First-principles data

monoclinic C₄H₇BrINS₂ in Cc, #9, uniaxial strain ε = -3% along [100]
functional: M08-HX
theoretical band-gap energy: 6.0 eV

triclinic C₁₈H₄I₄N₄S₄ in P1̄, #2
functional: r2SCAN+D4+SOC
theoretical band-gap energy: 1.5 eV

hexagonal InS₂Sc in P6₃/mmc, #194, (101̄0) plane strained biaxially by -0.5%
functional: DD-r2SCANH+SOC
theoretical band-gap energy: 1.0 eV

Zn3Hg5S8 in Pm
functional: DFT-HSE06
theoretical band-gap energy: 1.2 eV

trigonal As₂RbTlZn₂ in P3̄m1, #164, fixed RbTlZn₂Sb₂ cell
functional: DFT-PBEsol
theoretical band-gap energy: 0.0 eV

monoclinic B₃Nb₂V₂ in C2/m, #12
functional: DFT (LDA)
theoretical band-gap energy: 0.0 eV

monoclinic Na₂ScTe₄Y in P2/m, #10
functional: N12-SX
theoretical band-gap energy: 1.5 eV

tetragonal Ag₄InSc₅ in P4/mmm, #123, (001) plane strained biaxially by +0.75%
functional: DFT-PBEsol
theoretical band-gap energy: 0.0 eV

monoclinic K₂SeSnTe in P2₁/m, #11, +2.25% strain along [010], no Poisson relaxation
functional: DFT-HSE06
theoretical band-gap energy: 1.2 eV

cubic GaLiPtTi in F4̄3m, #216
functional: TPSS
theoretical band-gap energy: 1.1 eV

tetragonal LuO₄Ta in I4₁/a, #88
functional: DFT-HSE06
theoretical band-gap energy: 6.0 eV

tetragonal InPd₅Zr₄ in P4/mmm, #123, uniaxial strain ε = +2% along [110]
functional: DFT-HSE06
theoretical band-gap energy: 0.0 eV

BaCa3O4 in Cmmm, at 1.5 GPa
functional: TPSS
theoretical band-gap energy: 2.8 eV

orthorhombic Pd₅Re in Cmmm, #65, (001) plane strained biaxially by -1.2%
functional: DFT-HSE06
theoretical band-gap energy: 0.0 eV

rhombohedral Cd₃S₄Zn in R3̄m, #166
functional: DFT-HSE06
theoretical band-gap energy: 1.1 eV

TiAu4 in I4/m, +1% biaxial strain in the (001) plane
functional: HSEsol
theoretical band-gap energy: 0.0 eV

orthorhombic GeLi₂Se₄Zn in Pmn2₁, #31
functional: evGW0@r2SCAN
theoretical band-gap energy: 3.1 eV
measured: GeLi2Se4Zn (monoclinic, Pc): band gap = 2.5 eV (approximate value)

trigonal AsB₃Ga₅N₇ in P3m1, #156
functional: rVV10
theoretical band-gap energy: 0.0 eV

ScCu2Zn in Pm-3m
functional: DFT-PBEsol
theoretical band-gap energy: 0.0 eV

hexagonal LaNiSb in P6₃/mmc, #194, (101̄0) plane strained biaxially by +3.6%
functional: DFT-HSE06
theoretical band-gap energy: 0.0 eV

hexagonal BaGe₃O₄ in P6̄2c, #190, (101̄0) plane strained biaxially by +2.4%
functional: B3LYP
theoretical band-gap energy: 3.8 eV

tetragonal HfO₄Rb₄ in I4̄2m, #121
functional: GW (G₀W₀@r2SCAN)
theoretical band-gap energy: 4.1 eV

CsCl-type BrLi
functional: DFT-PBEsol
theoretical band-gap energy: 3.1 eV
measured: BrLi (rock salt, Fm-3m): band gap = 7.6 eV (mostly low-temperature values)

Ru3Ni7 in C2/m
functional: DFT-PBEsol
theoretical band-gap energy: 0.0 eV